Computed values

With OFR2, we obtain for TiRhAl2 (P4/mmm, No. 123) a mean density of states in a window of roughly ±0.2 eV centred on E_F of 0.661 states/eV per atom and a ⟨v_F⟩ of 3.449 10⁵ m/s.
With GGA-PBEsol, we obtain for In2SiBi2 (C2/m, No. 12) (remark: doubtful) a mean density of states in a window of roughly ±0.2 eV centred on E_F of 0.512 states/eV per atom.
Calculations on RbAgAsCl6 (C2, No. 5) with r²SCAN (remark: doubtful: the average over energy may be far from the value at the Fermi level itself, and can even change the other way) yield a mean density of states in a window of roughly ±0.2 eV centred on E_F of 0.578 states/eV per atom.
With AM05, we obtain for Pd4PtAg4 (I4/mmm, No. 139) a mean density of states in a window of roughly ±0.2 eV centred on E_F of 0.518 states/eV per atom.
With HSE, we obtain for HfPbS3Te (P3m1, No. 156) (fixed HfSnS3Te cell) a mean density of states in a window of roughly ±0.2 eV centred on E_F of 0.406 states/eV per atom.
With r²SCAN, we obtain for InGa2PSb2 (P3m1, No. 156) (under 4 GPa) a mean density of states in a window of roughly ±0.2 eV centred on E_F of 0.070 states/eV per atom.
With HSE, we obtain for Ti2CuGe (P4/mmm, No. 123) (+0.5% biaxial strain parallel to (001)) a mean density of states in a window of roughly ±0.2 eV centred on E_F of 0.683 states/eV per atom, a ⟨v_F⟩ of 3.395 10⁵ m/s, a strain energy E_s of 0.456 meV/atom and a mean in-plane normal stress in the tension-positive convention of 0.848 GPa.
Calculations on HfAl2Mn3 (P4/mmm, No. 123) with DFT-LDA (remark: doubtful: it relaxed to a cell whose proportions differ from the given one's by over 8%) yield a mean density of states in a window of roughly ±0.2 eV centred on E_F of 0.964 states/eV per atom, a near-E_F spin polarization of -67.20 % and a largest single-site spin moment (m_max) of 1.691 μB.